compound & space group & case & method & remark & result \\
\hline
a-SiO2 (4.1 OH/nm²) & - & reaction O-H* + Ru(EtCp)(dmpd) → O-Ru(EtCp)* + Hdmpd (Ru(EtCp)(dmpd) = (2,4-dimethylpentadienyl)(ethylcyclopentadienyl)ruthenium) at a full inhibitor layer of trimethoxy(propyl)silane (bound by Si(nPr)(OMe)3 + H* → SiC5H13O2* + CH4O; 2.8 per nm²), less one molecule per cell,, surface cell area 1.45 nm² & r²SCAN+rVV10 & one patch of a glass that a learned potential made; the slab has a lower form & TS bond length of the reacting H–C pair 1.41 angstrom; TS bond length of the reacting Ru–O pair 3.22 angstrom; TS bond length of the reacting O–H pair 1.45 angstrom; shortest of the 5 reacting Ru–C distances at the transition state 2.14 angstrom; d(Ru–C)_TS, longest of 5 reacting pairs 2.23 angstrom \\
removal of one chlorine atom from an isolated ScCl2(SH) molecule to leave ScCl(SH) & - & - & CCSD(T)//ωB97X-D3(BJ) & not checked against measurements & BDE at 0 K 5.32 eV \\
bare TiN(100) & - & surface Ti atom (bonded to 5 N, and to C of the adsorbate; level with the adsorbate-free surface's top heavy atom) beside intact adsorbed 1,3-dimethylimidazol-2-ylidene, coverage 0.86 per nm² & RPBE ΔSCF on r²SCAN+rVV10 geometries & its lab check passed, but had no case like this; its calibration, in a metal, may not carry over; the hole is probably overscreened in this small cell & Ti 2p3/2 XPS peak position on a Fermi-referenced binding-energy scale calibrated with one measured line 454.88 eV \\
Mg2Ir5B2As & P4/mbm, no. 127 & r2SCAN-relaxed structure & r²SCAN + SOC + Boltzmann transport with a constant mean free path & the same calculation in r2SCAN missed its lab check; may not be converged; so anisotropic that a polycrystal's value can lie far from the mean & ordinary low-field Hall coefficient RH for B ∥ a at 295 K (negative for electrons) 1.85 ×10⁻¹⁰ m³/C; ordinary weak-field Hall coefficient at 295 K with the field along the c axis (negative for electron-like carriers) -3.69 ×10⁻¹⁰ m³/C; directionally averaged low-field Hall coefficient R0 at T = 295 K 0.008 ×10⁻¹⁰ m³/C \\
bare (111)-oriented copper surface & - & surface Cu atom (bonded to 9 Cu, and to Ge of the adsorbate; level with the adsorbate-free surface's top heavy atom; one of 3 alike) beside reacted GeCl2 (split into Ge (on Cu) and 2 × Cl (on Cu)), coverage = 1.14/nm2 & RPBE ΔSCF on r²SCAN+rVV10 geometries & its lab check passed, but had no case like this; other products may be lower & Cu 2p3/2 XPS peak position on a Fermi-referenced binding-energy scale calibrated with one measured line 932.96 eV; EB(Cu 2p3/2) − EB(substrate Cu 2p3/2) 0.15 eV \\
Si2N2O & Cmc21, no. 36 & V_N defect, overall spin moment 0 μB when the defect charge is +3, 1 μB when it is +2 & HSE06 & the same atoms are lower as another defect; one charge is never the lowest (negative U); one vibration describes it poorly; such values missed their lab check & HR factor, q = +3, starting at the q = +2 geometry 47; effective phonon energy at charge +3, +3/+2 configuration coordinate 41 meV; HR factor, q = +2, starting at the q = +3 geometry 75; effective phonon energy at charge +2, +3/+2 configuration coordinate 36 meV; PL FWHM (0 K, electron capture, initial charge +3) 0.52 eV \\
aqueous-phase reaction of F⁻ with SiH2(OH)–OSiH3 (HSQ cluster model) that breaks the Si–O bond & - & 3 added explicit waters, c(etchant) = 1 mol/L, along the associative path & PBE0-D3(BJ)/SMD//B3LYP-D4 & this method missed its lab check; rough, as its top isn't a saddle & Gibbs free energy barrier at 25 °C (largest rise from the reactants or any preceding minimum) 57.1 kJ/mol; log10(k_Eyring/s⁻¹) per bond at 25 °C with 1 mol/L etchant 2.8 \\
WSi2 & - & ledge along [1-11] on the (110)-oriented surface, C11b structure, unreconstructed, one layer high, from the vicinal (2 1 -1) surface with terraces 5.9 Å wide, third lowest-energy edge termination in PBEsol at midway chemical potentials, whose least coordinated atom is W with 5 neighbours, with 1 fewer Si atom per period than the crystal and its terraces would have, for the Si atom with 9 neighbours within 3.13 Å & GGA-PBEsol & - & atomic shift from the bulk-truncated position perpendicular to the vicinal plane (positive toward the vacuum) 0.07 angstrom; mean bond strain with respect to the bulk crystal -0.2 % \\
GaN & - & N_i–Ge_Ga complex, defect charge of 0 & r²SCAN & - & Bader partial charge q on one nitrogen atom lying 3.2 Å from the defect center -1.61 e; Bader partial charge q on one nitrogen atom lying 3.3 Å from the defect center -1.61 e; Bader partial charge q on one gallium atom lying 3.8 Å from the defect center 1.65 e; Bader partial charge q on one nitrogen atom lying 3.9 Å from the defect center -1.60 e; N Bader charge averaged over 2 atoms located 4.0 Å from the center of the defect -1.62 e; Bader partial charge q on one nitrogen atom lying 4.4 Å from the defect center -1.62 e \\
Si0.5Ge0.5(100)-(2×1) surface, each dimer atom capped by one Cl & - & etch step (*Si)GeCl3 + *Si-Cl → *Si-*Si + GeCl4(g), where the two that stay were already bonded before the step (GeCl4 leaving, with a neighbour's Cl; once the site has reacted with 2 Cl2), initial Ge site coordination: 3 Cl at 2.17/2.17/2.17 Å + 1 Si at 2.52 Å, A_cell = 1.22 nm² & HSE06-D3(BJ)//r²SCAN+rVV10 & r2SCAN+rVV10 missed its lab check on barriers; a lower path may exist; includes the strain of a crowded layer; one random arrangement of the alloy & kinetic barrier 0.67 eV; reverse reaction barrier with the products still adsorbed 0.65 eV; overall energy barrier, desorption included (largest energy rise from any state to any later state) 0.67 eV \\
reaction [CuCl]4(g) → 4 CuCl(s) & - & - & optB88-vdW//rev-vdW-DF2 & this method missed its lab check, putting depositions too far uphill & reaction energy (electronic) -1.43 eV; reaction free energy ΔG(T = 200 °C, pi = 1 bar for each gas) -0.63 eV; reaction free energy ΔG(T = 300 °C, pi = 1 bar for each gas) -0.48 eV; reaction free energy ΔG(T = 400 °C, pi = 1 bar for each gas) -0.33 eV \\
Al grown pseudomorphically on the clean ZrN(100) surface & - & - & r²SCAN+rVV10 & this method missed its lab check on wetting & ΔEf (ML 1) per atom vs. unstrained bulk metal, negative for wetting 0.00 eV; layer 2 addition energy per atom, relative to the equilibrium bulk metal 0.20 eV; layer 3 addition energy per atom, relative to the equilibrium bulk metal 0.17 eV; energy per unit area to cover the bare substrate with one monolayer taken from the bulk metal 0.00 J m⁻²; −E_ads per atom for the first monolayer, relative to free atoms (positive = bound) 3.74 eV \\
CH2CHNCH2 adsorbed on the (111) facet of NiSi2 with Si as the terminating layer & - & - & RPBE//rev-vdW-DF2 & the same calculation in rev-vdW-DF2 missed its lab check & adsorption energy ΔE_ads (exothermic negative) -1.03 eV; E_f [CH4(g)/NH3(g)/H2(g) reference] 4.29 eV \\
Co(CO)2/CoSi(100) with mixed Co/Si termination & - & - & optB88-vdW//rev-vdW-DF2 & the same calculation in rev-vdW-DF2 missed its lab check & ΔE_form (ref. Co(s), CH4(g), H2O(g), H2(g)) 2.09 eV \\
(110)-oriented NiF2 surface & - & reaction Ni(acac)* + F* + Sn(acac)2(g) → Ni(acac)2* + SnF(acac)(g) at a top Ni atom (originally bonded to 5 F), 1.20 nm² supercell & RPBE//r²SCAN+rVV10 & not checked against measurements; crowded by its periodic images & reaction energy of the ligand's uptake 1.42 eV \\
wurtzite AlN co-doped with Zn (8.33% of cation sites) and Ti (8.33% of cation sites) & - & (0001) film, in-plane biaxial strain -3%, a single quasi-random Al40Zn4Ti4N48 configuration & r²SCAN+rVV10 & - & average AIM (Bader) charge of Al 2.50 e; average AIM (Bader) charge of Zn 1.10 e; average AIM (Bader) charge of Ti 2.03 e; average AIM (Bader) charge of N -2.35 e \\